Simulation summary

| Formula | Symmetry | Case | Functional | Remark | Electron effective mass m* [m_0] |
|---|---|---|---|---|---|
| C20H16 | No. 2 | at p = 1.5 GPa | TPSS | - | 4.13 |
| ScSeS | No. 2 | - | DFT (PBEsol) | doubtful: the gap is so narrow that the bands may be inverted | 0.07 |
| cubic potassium chlorostannate | No. 225 | - | r2SCAN meta-GGA | - | 0.48 |
| NbAg3SeTe3 | No. 160 | - | MGGAC | - | 1.15 |
| 2H-barium nickel trioxide | - | biaxial ε_∥ = +1%, (11-20) plane | DFT (PBEsol) | doubtful: the result may have an error that comes from the set-up or the analysis | 1.32 |
| NaIrS2 | P-3m1 | - | r2SCAN+D3(BJ) | - | 0.41 |
| Cs2BaF4 | I4/mmm | - | DFT (PBEsol) | - | 0.48 |
| C4I4S3 | P-1 | - | rVV10 | doubtful | 0.80 |
| BiLaKCsSe4 | No. 10 | - | DFT (PBEsol) | doubtful | 0.29 |
| AgKO2 | No. 47 | (001) biaxial strain, ε_∥ = -3%, ε_⊥ = 0 | TASK | - | 0.96 |
| ordered PbHgS0.5Se1.5 | No. 156 | - | DFT (PBEsol) | - | 0.23 |
| Ag3LiNa2C6 | No. 155 | - | AM05 | - | 0.43 |
| GeH3Cl | Cmc21 | at 1 GPa | rev-vdW-DF2 | - | 0.50 |
| Cu6Si2O7 | C2/m | - | r2SCAN meta-GGA | - | 1.02 |
| ordered W0.5Mo0.5S1.5Te0.5 | - | 2D form, in-plane strain: +0.8%, biaxial | optB88-vdW | - | 0.43 |
| Ag2SiSe3 | No. 14 | - | DFT (PBEsol) | - | 0.12 |
| K2CdCl2Br2 | I4/mmm | - | vdW-DF-cx | - | 0.48 |
| ordered KBr0.8I0.2 | No. 12 | - | OFR2 | - | 0.38 |
| ordered AlSeBr0.25Cl0.25I0.5 | No. 1 | - | PBEsol+D3(BJ) | doubtful | 0.44 |
| InLuCl6 | No. 15 | - | v2-sregTM | - | 0.89 |
| Hf2InCuO6 | No. 146 | - | r2SCAN meta-GGA | - | 0.48 |
| MgZnSe2 | Aem2 | - | MS2 | - | 0.17 |
| CaSnC2O6 | R-3 | +3% biaxial strain in the (0001) plane, other dimensions held | MGGAC | doubtful | 1.30 |
| ordered PbSnSe0.5Te1.5 | No. 12 | - | r2SCAN meta-GGA | doubtful | 0.13 |